trigonal ordered Hf<sub>0.25</sub>Zr<sub>0.5</sub>Ti<sub>0.25</sub>Se<sub>2</sub> in #156 / PBEsol+DMFT / largest paramagnetic-state d-shell local moment at long times 0.065 μ_B / maximum instantaneous local moment of a d shell 1.438 μ_B
hexagonal AgTi<sub>4</sub>C<sub>3</sub> in #194, point defect Au<sub>Ag</sub>, doped with 16.7% gold / DFT-r2SCAN / length of lattice vector a 3.071 Å / lattice constant c 23.83 Å / average of the 12 shortest interatomic distances from the doping site 2.991 Å / per-atom volume change ΔV/V<sub>0</sub> -0.311 %
cubic HgTe in #216, point defect P<sub>Te</sub>, sublattice concentration 1/16 / PET-MAD-S 1.6 (machine-learned potential) / energy of substitution 1.07 eV
LiNbO3-type SnZnO<sub>3</sub> / DFT-r2SCAN / heat of formation -1.74 eV atom⁻¹
monoclinic Pt<sub>4</sub>Sr<sub>3</sub>Ge<sub>2</sub> (001) surface in #12, 8.5 Å thin film / DFT-HSE06 / density of electronic states g(E) within roughly 0.2 eV on either side of the Fermi level 0.397 states/eV per atom
hexagonal Pb<sub>3</sub>La<sub>5</sub>Se in #193, neutral point defect Se<sub>i</sub>, cell size N<sub>atoms</sub> = 36 / DFT-PBEsol / density of electronic states g(E) within roughly 0.4 eV on either side of the Fermi level 0.721 states/eV per atom
In3Al2P2As3 in Imm2, (100) surface, 4.1 Å film / DFT-HSE06 / mean nearest-neighbour (NN) spacing 2.444 Å / distance between the top and bottom atomic planes of the slab 2.968 Å / smallest interatomic separation 2.285 Å
trigonal SnHf<sub>2</sub>Se<sub>4</sub>Te<sub>2</sub> in #156, point defect In<sub>Hf</sub> (next to 3 Se and 3 Te), sublattice concentration 1/8 / HSE06+D3(BJ) / density of electronic states g(E) within roughly 0.4 eV on either side of the Fermi level 0.137 states/eV per atom
Sc4InGeC2 in P-6m2, neutral Sc-on-Ge antisite, 32-atom cell, from the pure elements / DFT (LDA) (remark: doubtful: it includes the strain energy of another functional's geometry) / formation energy E<sub>f</sub> 1.39 eV
tetragonal Zn<sub>6</sub>NiMn in #123 / PBEsol+DMFT / largest paramagnetic-state d-shell local moment at long times 2.495 μ_B / maximum instantaneous local moment of a d shell 2.852 μ_B
GaSe in P-6m2, Bi substituting for Ga (site 1 of 2), 1 in 16 / DFT (LDA) (remark: doubtful: it includes the strain energy of another functional's geometry) / energy of substitution 2.08 eV
hexagonal Hf<sub>2</sub>S (11-20) surface in #194, 10.0 Å thin film / DFT-r2SCAN / mean nearest-neighbour (NN) spacing 2.590 Å / distance between the top and bottom atomic planes of the slab 8.790 Å / smallest interatomic separation 2.555 Å
tetragonal Ge<sub>3</sub>C<sub>2</sub> in #119, neutral point defect V<sub>Ge</sub> (site 1 of 4), 50-atom cell, Ge-rich growth conditions / SevenNet-0 (machine-learned potential) (remark: doubtful: it relaxed to a cell whose proportions differ from the given one's by over 8%) / formation energy E<sub>f</sub> 5.33 eV
tetragonal Ga<sub>5</sub>Sc<sub>4</sub>Ca (110) surface in #123, 7.1 Å thin film / DFT-PBEsol (remark: doubtful) / density of electronic states g(E) within roughly 0.2 eV on either side of the Fermi level 0.849 states/eV per atom
monoclinic Cr<sub>2</sub>Zr<sub>3</sub>N<sub>5</sub> (100) surface in #12, 17.5 Å thin film / HSE12s / net magnetic moment μ 0.56 μB/atom
monoclinic AlCdAgTe<sub>3</sub> (010) surface in #8, 6.6 Å thin film / DFT-r2SCAN / surface formation energy 0.29 J m⁻²
tetragonal Ag<sub>2</sub>MgSiS<sub>4</sub> in #121, neutral point defect V<sub>Mg</sub>, 32-atom supercell, elemental reference states / DFT-PBEsol (remark: doubtful) / formation energy E<sub>f</sub> 4.01 eV
monoclinic LiK<sub>2</sub>BO<sub>3</sub> in #5, point defect Hg<sub>B</sub>, sublattice concentration 1/4 / DFT (LDA) / calculated widest band gap in the vicinity of the Fermi level 2.718 eV / calculated HOMO-LUMO gap 0.116 eV
rhombohedral InCu<sub>2</sub>TlCl<sub>6</sub> in #148, point defect Ti<sub>In</sub>, sublattice concentration 1/4 / DFT-HSE06 / calculated HOMO-LUMO gap 2.447 eV / net spin magnetisation per cell 1 μ_B / highest spin magnetic moment among all atomic sites 0.906 μ_B
trigonal Sn<sub>3</sub>In<sub>3</sub>Au<sub>3</sub>Pd in #156 / DFT-r2SCAN / length of lattice vector a 4.458 Å / lattice constant c 13.33 Å / density 10.12 g/cm3 / mean nearest-neighbour (NN) spacing 2.780 Å / smallest interatomic separation 2.719 Å
tetragonal ZrScGe (001) surface in #129, 22.5 Å thin film / DFT-r2SCAN / density of electronic states g(E) within roughly 0.2 eV on either side of the Fermi level 0.583 states/eV per atom
tetragonal Ga<sub>2</sub>NbTa<sub>2</sub> (100) surface in #127, 13.7 Å thin film / DFT-PBEsol / WF 4.46 eV
Hf2ZrTiSe8 in P2/m, sheet, 2 layers / DFT (LDA) / ionisation energy 5.58 eV
rhombohedral ZnMnSc<sub>6</sub>N<sub>2</sub> in #155 / PBEsol+DMFT / largest paramagnetic-state d-shell local moment at long times 3.330 μ_B / maximum instantaneous local moment of a d shell 3.515 μ_B